Computed values

diamond cubic Si in Fd-3m, Ag on Si's site next to interstitial H, in its lowest form at each charge | HSE06 (remark: the spin is unsure; it may have changed its form) | formation energy relative to the unstrained crystal at -2% biaxial strain in the (001) plane, most stable orientation, defect charge 0: 43 meV | formation energy relative to the unstrained crystal at +2% biaxial strain in the (001) plane, most stable orientation, defect charge 0: -286 meV